Formula & Space group & Case & Method & Remark & Result \\
\hline
polar orthorhombic hafnium dioxide & Pca21, no. 29 & N_O-La_Hf associate, most stable geometry for each charge state & HSE & not checked against measurements & relaxation volume (charge +1, Fermi level at the valence band top) 15.9 Å³; relaxation volume (charge +1, Fermi level at the conduction band bottom) 17.3 Å³ \\
cubic C (carbon) & Fd-3m, no. 227 & C interstitial at the Lomer dislocation, Burgers vector 1/2⟨110⟩, line along ⟨110⟩, glide plane (001), core structure: 5/7 ring, one defect per 10.1 Å of line & r²SCAN & the crystal between the cell's cores is strongly sheared & relaxation volume (in the bulk, charge 0) 10.9 Å³ \\
rutile GeO2 & P42/mnm & As on Ge's site next to N on O's site, in its lowest form at each charge & HSE & not checked against measurements & relaxation volume (charge 0) 0.6 Å³; slope of the formation energy with tensile biaxial strain in the (001) plane (charge 0) -22 meV/%; slope of the formation energy with tensile strain under uniaxial stress along [100] (charge 0) -6 meV/% \\
β-Ga2O3 & C2/m & S on O's site next to Zn on Ga's site, in its lowest form at each charge & DD-r2SCAN & not checked against measurements & relaxation volume (charge +1, Fermi level at the valence band top) 12.3 Å³; relaxation volume (charge +1, Fermi level at the conduction band bottom) 19.5 Å³; slope of the formation energy with tensile biaxial strain in the (001) plane (charge +1, Fermi level at the valence band top) -140 meV/%; slope of the formation energy with tensile strain under uniaxial stress along [100] (charge +1, Fermi level at the valence band top) 16 meV/% \\
zinc-blende GaP & F-43m & Sn on Ga's site next to a vacancy of Ga, in the lowest form on its migration path & HSE & a rival form or path lies close; not checked against measurements & relaxation volume (charge -2, Fermi level at the valence band top) -4.4 Å³; relaxation volume (charge -2, Fermi level at the conduction band bottom) 2.0 Å³ \\
theta-Al2O3 & C2/m & F on O's site next to F on O's site, in its lowest form at each charge & HSE & not checked against measurements & relaxation volume (charge 0) 6.1 Å³; slope of the formation energy with tensile biaxial strain in the (001) plane (charge 0) -111 meV/%; slope of the formation energy with tensile strain under uniaxial stress along [100] (charge 0) -21 meV/% \\
wurtzite ZnO & P63mc & interstitial Pt, in the lowest form on its migration path & r²SCAN & a rival form or path lies close; not checked against measurements & relaxation volume (charge 0) 19.4 Å³ \\
zincblende gallium(III) arsenide & F-43m, no. 216 & Si_As-Cu_Ga associate, most stable geometry for each charge state & r²SCAN & - & relaxation volume (charge -1, Fermi level at the valence band top) -7.6 Å³; relaxation volume (charge -1, Fermi level at the conduction band bottom) -25.3 Å³; slope of the formation energy with tensile biaxial strain in the (001) plane (charge -1, Fermi level at the valence band top) 39 meV/%; slope of the formation energy with tensile strain under uniaxial stress along [110] (charge -1, Fermi level at the valence band top, minimum over orientations) -25 meV/%; slope of the formation energy with tensile strain under uniaxial stress along [110] (charge -1, Fermi level at the valence band top, maximum over orientations) 64 meV/% \\
tetragonal RuO2 (ruthenium oxide) & P42/mnm, no. 136 & S_i diffusion, top saddle of the [001] path, S neighbours: 2 O, 1 Ru, Ru relaxed off ideal sites & r²SCAN & run without spin, though r2SCAN would give the crystal moments; rough, from a coarse k-mesh & relaxation volume 15.6 Å³ \\
sinoite (disilicon dinitride oxide) & - & F_O-Al_Si associate, most stable geometry for each charge state & HSE & not checked against measurements & relaxation volume (charge 0) 6.7 Å³; slope of the formation energy with tensile biaxial strain in the (001) plane (charge 0) -78 meV/%; slope of the formation energy with tensile strain under uniaxial stress along [100] (charge 0) -1 meV/% \\
cubic yttrium(III) oxide & - & Ge_Y-Ge_Y associate, most stable geometry for each charge state & r²SCAN & not checked against measurements & relaxation volume (charge -2, Fermi level at the valence band top) 9.0 Å³; relaxation volume (charge -2, Fermi level at the conduction band bottom) 0.3 Å³; slope of the formation energy with tensile biaxial strain in the (001) plane (charge -2, Fermi level at the valence band top, minimum over orientations) -93 meV/%; slope of the formation energy with tensile biaxial strain in the (001) plane (charge -2, Fermi level at the valence band top, maximum over orientations) -75 meV/%; slope of the formation energy with tensile strain under uniaxial stress along [110] (charge -2, Fermi level at the valence band top, minimum over orientations) -86 meV/%; slope of the formation energy with tensile strain under uniaxial stress along [110] (charge -2, Fermi level at the valence band top, maximum over orientations) 25 meV/% \\
cubic Zr3Al & Pm-3m, no. 221 & V_Al-O_i associate & r²SCAN & - & relaxation volume (216-site supercell) 1.5 Å³; distance from the defect atom to the nearest Al atom 2.01 Å; distance from the O defect atom to the center of the vacant site 2.38 Å; Bader charge of the O defect atom -1.60 e \\
hexagonal TiB2 (titanium diboride) & P6/mmm, no. 191 & N_i, another low-energy configuration, N with 2 neighboring B, 1.10 Å from the closest B site of the perfect crystal & r²SCAN & rough, from a coarse k-mesh & relaxation volume 10.1 Å³ \\
wurtzite gallium(III) nitride & P63mc, no. 186 & P_N-Be_Ga associate, most stable geometry for each charge state & HSE & not checked against measurements & relaxation volume (charge -1, Fermi level at the valence band top) 6.9 Å³; relaxation volume (charge -1, Fermi level at the conduction band bottom) 0.8 Å³; slope of the formation energy with tensile biaxial strain in the (001) plane (charge -1, Fermi level at the valence band top) -106 meV/%; slope of the formation energy with tensile strain under uniaxial stress along [100] (charge -1, Fermi level at the valence band top, minimum over orientations) -46 meV/%; slope of the formation energy with tensile strain under uniaxial stress along [100] (charge -1, Fermi level at the valence band top, maximum over orientations) -15 meV/% \\
baddeleyite (zirconium oxide) & - & Ta_Zr-C_O associate, most stable geometry for each charge state & r²SCAN & not checked against measurements & relaxation volume (charge -1, Fermi level at the valence band top) 2.9 Å³; relaxation volume (charge -1, Fermi level at the conduction band bottom) 2.8 Å³; slope of the formation energy with tensile biaxial strain in the (001) plane (charge -1, Fermi level at the valence band top) -9 meV/%; slope of the formation energy with tensile strain under uniaxial stress along [100] (charge -1, Fermi level at the valence band top) -54 meV/% \\
orthorhombic Ni2Si (dinickel silicide) & Pnma, no. 62 & V_Ni-C_i associate, Ni vacancy at Wyckoff 4c, nearest Si neighbor at 2.32 Å & r²SCAN & - & relaxation volume (192-site supercell) 5.4 Å³; distance from the defect atom to the nearest Si atom 1.78 Å; distance from the C defect atom to the center of the vacant site 1.71 Å; Bader charge of the C defect atom -1.98 e \\
α-quartz SiO2 & P3221 & Sn on Si's site next to interstitial F, in its lowest form at each charge & r²SCAN & not checked against measurements & relaxation volume (charge 0) 30.5 Å³ \\
orthorhombic ZrSi2 (zirconium disilicide) & Cmcm, no. 63 & Ar bound to the Si vacancy, most stable of the nonequivalent Si vacancy sites, Ar with 12 Si and 4 Zr neighbors & r²SCAN & rough, from a coarse k-mesh & relaxation volume 14.0 Å³ \\
diamond cubic Si & Fd-3m & Au on Si's site next to Ga on Si's site, in its lowest form at each charge & DD-r2SCAN & - & relaxation volume (charge +1, Fermi level at the valence band top) 6.3 Å³; relaxation volume (charge +1, Fermi level at the conduction band bottom) 3.5 Å³; slope of the formation energy with tensile biaxial strain in the (001) plane (charge +1, Fermi level at the valence band top, minimum over orientations) -58 meV/%; slope of the formation energy with tensile biaxial strain in the (001) plane (charge +1, Fermi level at the valence band top, maximum over orientations) -30 meV/%; slope of the formation energy with tensile strain under uniaxial stress along [110] (charge +1, Fermi level at the valence band top, minimum over orientations) -55 meV/%; slope of the formation energy with tensile strain under uniaxial stress along [110] (charge +1, Fermi level at the valence band top, maximum over orientations) 0 meV/% \\
β-silicon nitride & - & Mg_Si-C_Si associate, most stable geometry for each charge state & DD-r2SCAN & not checked against measurements & relaxation volume (charge 0) 1.9 Å³; slope of the formation energy with tensile biaxial strain in the (001) plane (charge 0) -237 meV/%; slope of the formation energy with tensile strain under uniaxial stress along [100] (charge 0, minimum over orientations) -201 meV/%; slope of the formation energy with tensile strain under uniaxial stress along [100] (charge 0, maximum over orientations) 75 meV/% \\
BN & F-43m & O on N's site next to a vacancy of N, in the lowest form on its migration path & GGA-PBEsol & the pair may not be bound; a rival form or path lies close; not checked against measurements & relaxation volume (charge +2, Fermi level at the valence band top) 0.0 Å³; relaxation volume (charge +2, Fermi level at the conduction band bottom) 0.9 Å³ \\
hexagonal Ti5Si3 (pentatitanium trisilicide) & P63/mcm, no. 193 & B_i diffusion, highest TS for [001] diffusion, B coordination: 3 Ti + 1 Si & r²SCAN & rough, from a coarse k-mesh & relaxation volume 8.2 Å³ \\
cubic boron arsenide & F-43m, no. 216 & Mn_B, most stable geometry for each charge state & r²SCAN & not checked against measurements & relaxation volume (charge +1, Fermi level at the valence band top) 15.5 Å³; relaxation volume (charge +1, Fermi level at the conduction band bottom) 14.4 Å³; slope of the formation energy with tensile biaxial strain in the (001) plane (charge +1, Fermi level at the valence band top, minimum over orientations) -255 meV/%; slope of the formation energy with tensile biaxial strain in the (001) plane (charge +1, Fermi level at the valence band top, maximum over orientations) -187 meV/%; slope of the formation energy with tensile strain under uniaxial stress along [110] (charge +1, Fermi level at the valence band top, minimum over orientations) -178 meV/%; slope of the formation energy with tensile strain under uniaxial stress along [110] (charge +1, Fermi level at the valence band top, maximum over orientations) -72 meV/% \\
hexagonal MoP (molybdenum phosphide) & P-6m2, no. 187 & C_i diffusion, highest-energy transition state of 3D migration, C with 1 P and 1 Mo neighbors, host P off-site & r²SCAN & rough, from a coarse k-mesh & relaxation volume 10.9 Å³ \\